Compound  Space group  System  Theory  Remark  Result
gas-phase dissociative ionization e⁻ + nPrOH → CH3CH2CH2O⁺ (rearranged) + H + 2 e⁻  -  parent molecule: 1-propanol  PBE0-D3(BJ)//ωB97X-D3(BJ)  -  thermodynamic threshold energy at 0 K 10.37 eV
4H-SiC  P63mc  Hf on Si's site, on the 2a site with 4 C neighbours at a mean 1.88 Å, with the pure elements as reservoirs  rev-vdW-DF2 with HSE06 band edges  not checked against measurements  E_form (EF at midgap) 1.83 eV; stable charge state q at midgap EF 0.00 e
F-terminated Si(111) (one F per surface Si atom)  -  etch step (*Si)SiF3 + H2O(g) → *SiH + SiF3(OH)(g) (H2O breaking the last Si-Si back bond; once the site has reacted with 2 F2), 1.15 nm² cell  r²SCAN+rVV10  an adsorbed atom starts beneath the surface; other bonds change too  zero-point energy term ΔZPE in the reaction barrier from the adsorbed state 0.05 eV; ZPE correction to ETS (referenced to the separated reactants) 0.13 eV
single layer of In2S3 adopting an α-In2Se3-type lattice  -  at -2% biaxial strain, uniform polarization reversal at fixed lattice  HSE06 on r²SCAN+rVV10 geometries  not checked against measurements; not at this method's own saddle  switching barrier 24.71 meV per 5-atom cell
amorphous 10:1:1 indium-gallium-zinc oxide  -  In atom (bonded to 6 O at 2.08 to 2.30 Å), defect-free, quenched sample 4  r²SCAN  such values missed their lab check, which had only other elements; a learned potential made the glass; the sign means little, as η is near 1  ¹¹⁵In NQCC (C_Q) 134 MHz; EFG asymmetry parameter η 1
gas-phase formation of AlHCl2 and SiCl(CH3)3 from AlCl3 and SiH(CH3)3 via ligand exchange  -  -  transition-state theory with Eckart tunneling on ωB97M-V//ωB97X-D3(BJ)  not checked against measurements  base-10 logarithm of the limiting high-pressure rate constant k∞ in cm³ molecule⁻¹ s⁻¹ at 100 °C -20.2; base-10 logarithm of the limiting high-pressure rate constant k∞ in cm³ molecule⁻¹ s⁻¹ at 200 °C -19.0; base-10 logarithm of the limiting high-pressure rate constant k∞ in cm³ molecule⁻¹ s⁻¹ at 300 °C -18.2; base-10 logarithm of the limiting high-pressure rate constant k∞ in cm³ molecule⁻¹ s⁻¹ at 400 °C -17.6
m-ZrO2  -  Ga_Zr defect, charge -1, atom: O with 3 Zr at 2.07 to 2.13 Å, 2.7 Å from the defect  HSE06 ΔSCF on r²SCAN geometries  such values missed their lab check  O 1s XPS chemical shift vs. the equivalent site in the defect-free crystal -0.79 eV; O 1s core-level binding energy shift relative to the average over O sites in the perfect crystal -0.54 eV
gaseous BrNO⁻  -  doublet, in loosely held pieces, anion of: nitrosyl bromide  ωB97X-D3(BJ)  -  harmonic frequency 1 of 3 (lowest to highest) 79 cm⁻¹; harmonic frequency 2 of 3 (lowest to highest) 166 cm⁻¹; harmonic frequency 3 of 3 (lowest to highest) 1962 cm⁻¹